Simulation summary

| Formula | Symmetry | Case | Theory | Result |
|---|---|---|---|---|
| orthorhombic Cl4H2Sr | No. 43 | - | r2SCAN+rVV10 | volume per atom 24.2 Å3/atom |
| β-K2SO4-type Cs2SeO4 | Pnma | (001) surface | DFT (r2SCAN) | surface formation energy 0.20 J m⁻² |